First-principles data

Calculations on the recoil ejection of N from the surface of molybdenum (110) (clean starting surface, added nitrogen coverage 3.6 nm⁻²) (kick along the outward normal to the N atom, which has 3 N-Mo bonds to the surface and is outermost, 0.84 nm² cell at 0 K) with r2SCAN molecular dynamics (remark: not checked against measurements) yield an outward kinetic energy left to the N once it has escaped (estimated after a recoil of 7.295 eV) of 0.17 eV and an outward kinetic energy left to the N once it has escaped (estimated after a recoil of 9.981 eV) of 2.95 eV.